Within ωB97M-V/SMD//B3LYP-D4, the aqueous cleavage of the Si-N bond of Si(NHSiH3)2F-NHSiH3 (a cluster model of silicon nitride) by water (helped by ethylenediamine) (3 further explicit waters, etchant at 1 mol/L, associative path) (remark: this method missed its lab check) is found to have a Gibbs energy of the fourth transition state relative to the separated reactants (Si-N breaks and H transfer, 25 °C) of 16.1 kJ/mol and a Gibbs energy of the product complex relative to the separated reactants (25 °C) of -15.0 kJ/mol. the aqueous scission of the silicon–nitrogen bond in Si(NH2)3-N(CH3)SiH3 (a molecular model for SiCN) by HF in the presence of H3O⁺ (with 3 extra water molecules treated explicitly, 1 mol L⁻¹ preassembled etchant, via an associative pathway) was studied in ωB97M-V/C-PCM//B3LYP-D4 (remark: this method missed its lab check; in ωB97M-V/SMD it lies below a neighboring minimum, so is no barrier from that side), where its Gibbs energy of the fourth transition state relative to the separated reactants (H transfer, 25 °C) equals -122.2 kJ/mol. Within PBE0-D3(BJ)/SMD//B3LYP-D4, the aqueous cleavage of the Si-N bond of Si(NH2)3-NHSiH3 (a cluster model of silicon nitride) by water (helped by acetic acid) (3 extra explicit H2O, [etchant] = 1 M, associative pathway) (remark: this method missed its lab check) is found to have a Gibbs energy of the fourth transition state relative to the separated reactants (Si-N breaks, 25 °C) of -8.4 kJ/mol and a Gibbs energy of the product complex relative to the separated reactants (25 °C) of -98.2 kJ/mol. HF2⁻ attack on a SiH2(GeH3)-GeH3 cluster representing SiGe with Si–Ge bond rupture in aqueous medium (3 extra explicit H2O, [etchant] = 1 M, associative pathway) was studied in PBE0-D3(BJ)/SMD//B3LYP-D4 (remark: this method missed its lab check), where its Gibbs energy of the fourth transition state relative to the separated reactants (2 H transfers, 25 °C) equals 84.8 kJ/mol and its Gibbs energy of the product complex relative to the separated reactants (25 °C) equals -23.1 kJ/mol. Within ωB97M-V/SMD//B3LYP-D4, the aqueous oxidation of the Ge-Si bond of Ge(OH)3-SiH3 (a cluster model of SiGe) by peracetic acid (3 further explicit waters, etchant at 1 mol/L, multistep oxidation) (remark: this method missed its lab check) is found to have a Gibbs energy of the fourth transition state relative to the separated reactants (Ge-O forms, O-O breaks and H transfer, 25 °C) of 35.0 kJ/mol and a Gibbs energy of the product complex relative to the separated reactants (25 °C) of -434.2 kJ/mol. the Si(OH)2F-NHSiH3 + H2O reaction in aqueous solution (Si–N cleavage, silicon nitride cluster model) (microsolvated by 3 additional waters, in pure water, associative channel) was studied in LC-ωPBE-D3(BJ)/SMD//B3LYP-D4 (remark: this method missed its lab check), where its Gibbs energy of the fourth transition state relative to the separated reactants (Si-N breaks, 25 °C) equals 12.9 kJ/mol and its Gibbs energy of the product complex relative to the separated reactants (25 °C) equals -18.9 kJ/mol. HF2⁻ attack on a SiF3-OSi(OH)3 cluster representing SiO2 with Si–O bond rupture in aqueous medium (3 extra explicit H2O, [etchant] = 1 M, associative pathway) was studied in ωB97M-V/SMD//B3LYP-D4 (remark: this method missed its lab check), where its Gibbs energy of the fourth transition state relative to the separated reactants (Si-O breaks, 25 °C) equals -29.1 kJ/mol and its Gibbs energy of the product complex relative to the separated reactants (25 °C) equals -57.2 kJ/mol. Within ωB97M-V/C-PCM//B3LYP-D4, the oxidation of the Ge–Si bond in Ge(SiH3)(OH)2-SiH3 (a cluster model of SiGe) by aqueous H2O2 in the presence of F⁻ (microsolvated by 3 additional waters, 1 M etchant with its components preassociated, oxidation via a stepwise route) (remark: this method missed its lab check) is found to have a Gibbs energy of the fourth transition state relative to the separated reactants (Ge-O forms, O-O breaks and 2 H transfers, 25 °C) of 61.1 kJ/mol and a Gibbs energy of the product complex relative to the separated reactants (25 °C) of -453.5 kJ/mol. the aqueous cleavage of the Si-O bond of SiF3-OSi(NH2)3 (a cluster model of silicon oxynitride) by HF (3 further explicit waters, etchant at 1 mol/L, associative path) was studied in PBE0-D3(BJ)/SMD//B3LYP-D4 (remark: this method missed its lab check), where its Gibbs energy of the fourth transition state relative to the separated reactants (H transfer, 25 °C) equals -6.8 kJ/mol, its Gibbs energy of the fourth intermediate relative to the separated reactants (adduct, 25 °C) equals -10.8 kJ/mol, its Gibbs energy of the fifth transition state relative to the separated reactants (Si-O breaks, 25 °C) equals -9.3 kJ/mol and its Gibbs energy of the product complex relative to the separated reactants (25 °C) equals -38.2 kJ/mol. F⁻-assisted hydrolysis of the Si–O bond in Si(OSiH3)2(OH)-OSiH3 (SiO2 cluster model) in aqueous solution (3 extra explicit H2O, [etchant] = 1 M, associative pathway) was studied in PBE0-D3(BJ)/SMD//B3LYP-D4 (remark: this method missed its lab check), where its Gibbs energy of the fourth transition state relative to the separated reactants (Si-O breaks, 25 °C) equals 70.8 kJ/mol and its Gibbs energy of the product complex relative to the separated reactants (25 °C) equals 15.6 kJ/mol. the aqueous scission of the silicon–oxygen bond in SiF3-OSi(OSiH3)3 (a molecular model for SiO2) by HF in the presence of H3O⁺ (with 3 extra water molecules treated explicitly, 1 mol L⁻¹ preassembled etchant, via an associative pathway) was studied in r2SCAN-D4/SMD//B3LYP-D4 (remark: this method missed its lab check), where its Gibbs energy of the fourth transition state relative to the separated reactants (Si-O breaks, 25 °C) equals 49.9 kJ/mol and its Gibbs energy of the product complex relative to the separated reactants (25 °C) equals 35.1 kJ/mol. the combined attack of HF(aq) and H3O⁺(aq) that cleaves the Si–N bond in silicon nitride modeled as the cluster Si(NHSiH3)2F-NHSiH3 (with 3 extra water molecules treated explicitly, 1 mol L⁻¹ preassembled etchant, via an associative pathway) was studied in r2SCAN-D4/SMD//B3LYP-D4 (remark: this method missed its lab check; in ωB97M-V/SMD it lies below a neighboring minimum, so is no barrier from that side), where its Gibbs energy of the fourth transition state relative to the separated reactants (H transfer, 25 °C) equals -41.8 kJ/mol. Within r2SCAN-D4/SMD//B3LYP-D4, the Si–N bond-breaking reaction between H2F3⁻ and a cluster mimicking silicon nitride (Si(NH2)2(OH)-NHSiH3) under aqueous conditions (3 extra explicit H2O, [etchant] = 1 M, associative pathway) (remark: this method missed its lab check; in ωB97M-V/SMD it lies below a neighboring minimum, so is no barrier from that side) is found to have a Gibbs energy of the fourth transition state relative to the separated reactants (H transfer, 25 °C) of -56.8 kJ/mol. Within PBE0-D3(BJ)/SMD//B3LYP-D4, OH⁻ attack on a SiF3-OSi(OH)2F cluster representing SiO2 with Si–O bond rupture in aqueous medium (3 extra explicit H2O, [etchant] = 1 M, associative pathway) (remark: this method missed its lab check) is found to have a Gibbs energy of the fourth transition state relative to the separated reactants (Si-O breaks and 3 H transfers, 25 °C) of -21.9 kJ/mol and a Gibbs energy of the product complex relative to the separated reactants (25 °C) of -84.7 kJ/mol. aqueous hydrolysis of the Si–O bond in the Al silicate model cluster Si(OH)3-OAl(OH)2(H2O) with the assistance of H3PO4 (3 extra explicit H2O, [etchant] = 1 M, associative pathway) was studied in ωB97M-V/C-PCM//B3LYP-D4 (remark: this method missed its lab check; includes the metal's uptake of water; the metal may hold too few waters; forms with a further bridge, which can be much lower, were left out), where its Gibbs energy of the fourth transition state relative to the separated reactants (Si-O breaks, 25 °C) equals 67.1 kJ/mol and its Gibbs energy of the product complex relative to the separated reactants (25 °C) equals 37.7 kJ/mol. OH⁻ attack on a Si(NH2)3-N(CH3)SiH3 cluster representing SiCN with Si–N bond rupture in aqueous medium (3 extra explicit H2O, [etchant] = 1 M, associative pathway) was studied in LC-ωPBE-D3(BJ)/SMD//B3LYP-D4 (remark: this method missed its lab check), where its Gibbs energy of the fourth transition state relative to the separated reactants (Si-N breaks and 2 H transfers, 25 °C) equals 61.9 kJ/mol and its Gibbs energy of the product complex relative to the separated reactants (25 °C) equals -21.3 kJ/mol. aqueous-phase rupture of the Ta–O linkage in TaO(OH)2-OTaO(OH)2, a cluster mimicking Ta2O5, by HF2⁻ in the presence of NH4⁺ (explicit solvation by 3 extra waters, 1 molar etchant in preassociated form, bond from metal to entering group formed first) was studied in LC-ωPBE-D3(BJ)/SMD//B3LYP-D4 (remark: this method missed its lab check; no saddle was found, so a constrained structure stands in for it; in ωB97M-V/SMD it lies below a neighboring minimum, so is no barrier from that side; includes the metal's uptake of water; the metal may hold too few waters; forms with a further bridge, which can be much lower, were left out), where its Gibbs energy of the fourth transition state relative to the separated reactants (Ta-O breaks, 25 °C) equals -95.9 kJ/mol. the aqueous cleavage of the Si-O bond of SiF3-OSi(OH)2F (a cluster model of SiO2) by acid hydrolysis with H3O⁺ (3 further explicit waters, etchant at 1 mol/L, associative path) was studied in PBE0-D3(BJ)/SMD//B3LYP-D4 (remark: this method missed its lab check; probably too high, as the hydronium must stay beside the bond), where its Gibbs energy of the fourth transition state relative to the separated reactants (Si-O breaks, 25 °C) equals 68.0 kJ/mol and its Gibbs energy of the product complex relative to the separated reactants (25 °C) equals 46.2 kJ/mol. Within r2SCAN-D4/SMD//B3LYP-D4, hydrolysis of the Si–O bond in the SiO2 cluster model Si(OSiH3)F2-OSiH3 by H2O in aqueous solution (microsolvated by 3 additional waters, in pure water, associative channel) (remark: this method missed its lab check) is found to have a Gibbs energy of the fourth transition state relative to the separated reactants (Si-O breaks, 25 °C) of 41.7 kJ/mol and a Gibbs energy of the product complex relative to the separated reactants (25 °C) of 20.1 kJ/mol. NH3 attack on a SiF3-OSiH3 cluster representing SiO2 with Si–O bond rupture in aqueous medium (3 extra explicit H2O, [etchant] = 1 M, associative pathway) was studied in DLPNO-CCSD(T)/CBS//B3LYP-D4 plus ωB97M-V/SMD solvation (remark: this method missed its lab check), where its Gibbs energy of the fourth transition state relative to the separated reactants (Si-O breaks, 25 °C) equals 32.4 kJ/mol and its Gibbs energy of the product complex relative to the separated reactants (25 °C) equals 14.1 kJ/mol. Ge-Ge bond cleavage by F⁻ in the germanium cluster model GeH(OH)2-GeH3 in water (3 extra explicit H2O, [etchant] = 1 M, associative pathway) was studied in LC-ωPBE-D3(BJ)/SMD//B3LYP-D4 (remark: this method missed its lab check), where its Gibbs energy of the fourth transition state relative to the separated reactants (H transfer, 25 °C) equals 130.0 kJ/mol and its Gibbs energy of the product complex relative to the separated reactants (25 °C) equals 32.2 kJ/mol. HF2⁻ attack on a Si(NH2)3-NHSi(CH3)3 cluster representing SiCN with Si–N bond rupture in aqueous medium (3 extra explicit H2O, [etchant] = 1 M, associative pathway) was studied in PBE0-D3(BJ)/SMD//B3LYP-D4 (remark: this method missed its lab check), where its Gibbs energy of the fourth transition state relative to the separated reactants (Si-N breaks, 25 °C) equals 13.8 kJ/mol and its Gibbs energy of the product complex relative to the separated reactants (25 °C) equals -17.0 kJ/mol. the aqueous cleavage of the Ge-O bond of Ge(OH)3-OSi(OH)3 (a cluster model of SiGe's oxide) by water (3 further explicit waters, in pure water, associative path) was studied in r2SCAN-D4/SMD//B3LYP-D4 (remark: this method missed its lab check; the vibrations don't confirm a saddle), where its Gibbs energy of the fourth transition state relative to the separated reactants (Ge-O breaks, 25 °C) equals 32.5 kJ/mol. the breaking of the Si-O bond in a cluster model of SiGe oxide, SiF3-OGe(OH)3, on reaction with HF in the aqueous phase (3 extra explicit H2O, [etchant] = 1 M, associative pathway) was studied in r2SCAN-D4/SMD//B3LYP-D4 (remark: this method missed its lab check; in ωB97M-V/SMD it lies below a neighboring minimum, so is no barrier from that side), where its Gibbs energy of the fourth transition state relative to the separated reactants (H transfer, 25 °C) equals 1.9 kJ/mol. HF2⁻ attack on a SiH(GeH3)2-GeH3 cluster representing SiGe with Si–Ge bond rupture in aqueous medium (3 extra explicit H2O, [etchant] = 1 M, associative pathway) was studied in ωB97M-V/SMD//B3LYP-D4 (remark: this method missed its lab check), where its Gibbs energy of the fourth transition state relative to the separated reactants (2 H transfers, 25 °C) equals 88.4 kJ/mol and its Gibbs energy of the product complex relative to the separated reactants (25 °C) equals -38.4 kJ/mol. Within ωB97M-V/C-PCM//B3LYP-D4, HF2⁻ attack on a SiF3-SnH3 cluster representing SiGeSn with Si–Sn bond rupture in aqueous medium (3 extra explicit H2O, [etchant] = 1 M, associative pathway) (remark: this method missed its lab check) is found to have a Gibbs energy of the fourth transition state relative to the separated reactants (H transfer, 25 °C) of -32.1 kJ/mol and a Gibbs energy of the product complex relative to the separated reactants (25 °C) of -133.0 kJ/mol. HF2⁻ attack on a Si(OH)F2-OSiH3 cluster representing SiO2 with Si–O bond rupture in aqueous medium (6 extra explicit H2O, [etchant] = 1 M, associative pathway) was studied in r2SCAN-D4/SMD//B3LYP-D4 (remark: this method missed its lab check), where its Gibbs energy of the fourth transition state relative to the separated reactants (Si-O breaks, 25 °C) equals 6.8 kJ/mol and its Gibbs energy of the product complex relative to the separated reactants (25 °C) equals -15.3 kJ/mol. the oxidation of In(OH)2(H2O)-AsH2 (cluster representation of InAs) at its In–As bond by the aqueous H2O2/H3O⁺ system (microsolvated by 3 additional waters, 1 M etchant with its components preassociated, oxidation via a stepwise route) was studied in ωB97M-V/SMD//B3LYP-D4 (remark: this method missed its lab check; the vibrations don't confirm a saddle; includes the metal's uptake of water; the metal may hold too few waters), where its Gibbs energy of the fourth transition state relative to the separated reactants (In-As breaks, 25 °C) equals -310.0 kJ/mol. Within r2SCAN-D4/SMD//B3LYP-D4, acid hydrolysis of the Si–O bond in the SiO2 cluster model SiF3-OSi(OSiH3)3 by aqueous H3O⁺ (3 extra explicit H2O, [etchant] = 1 M, associative pathway) (remark: this method missed its lab check; probably too high, as the hydronium must stay beside the bond) is found to have a Gibbs energy of the fourth transition state relative to the separated reactants (Si-O breaks, 25 °C) of 63.7 kJ/mol and a Gibbs energy of the product complex relative to the separated reactants (25 °C) of 46.3 kJ/mol. Within ωB97M-V/SMD//B3LYP-D4, the reaction of Ti(OH)3-NHTi(OH)3 (a model cluster for the oxidized titanium nitride surface) with H2O2 in water that breaks the Ti–N bond without O–O cleavage (3 additional explicit H₂O, etchant at 1 mol L⁻¹, path starting with binding of the new group at the metal center) (remark: this method missed its lab check; includes the metal's uptake of water; the metal may hold too few waters; forms with a further bridge, which can be much lower, were left out) is found to have a Gibbs energy of the fourth transition state relative to the separated reactants (Ti-N breaks, 25 °C) of -14.8 kJ/mol and a Gibbs energy of the product complex relative to the separated reactants (25 °C) of -67.2 kJ/mol. the aqueous cleavage of the Si-N bond of Si(NH2)2F-NHSiH3 (a cluster model of silicon nitride) by water (helped by ethylenediamine) (3 further explicit waters, etchant at 1 mol/L, associative path) was studied in ωB97M-V/C-PCM//B3LYP-D4 (remark: this method missed its lab check; in ωB97M-V/SMD it lies below a neighboring minimum, so is no barrier from that side), where its Gibbs energy of the fourth transition state relative to the separated reactants (Si-N breaks, 25 °C) equals 19.5 kJ/mol. H3PO4 attack on a SiF3-OSi(OH)2F cluster representing SiO2 with Si–O bond rupture in aqueous medium (3 extra explicit H2O, [etchant] = 1 M, associative pathway) was studied in ωB97M-V/C-PCM//B3LYP-D4 (remark: this method missed its lab check), where its Gibbs energy of the fourth transition state relative to the separated reactants (Si-O breaks and H transfer, 25 °C) equals 48.7 kJ/mol and its Gibbs energy of the product complex relative to the separated reactants (25 °C) equals 32.0 kJ/mol.